Q: What does DFT-r2SCAN give for FeRuSi2 (P4/mmm) (remark: The state that began with all its spins parallel lies 14 meV per spin above this order in r2SCAN, which is far less than in the model. So its spins don't follow the model, and none of these values can be relied on)?
A: The Weiss constant θ is -115 K.

Task: estimate the HSE06 + spin-orbit coupling result for p-type conduction in HgCd2O3 (Imm2).
Answer: Seebeck coefficient α for a doping density of 1e+18/cm³ at room temperature 582 μV/K, Seebeck coefficient α for a doping density of 1e+19/cm³ at room temperature 410 μV/K, Seebeck coefficient α for a doping density of 1e+20/cm³ at room temperature 237 μV/K and Seebeck coefficient α for a doping density of 1e+21/cm³ at room temperature 102 μV/K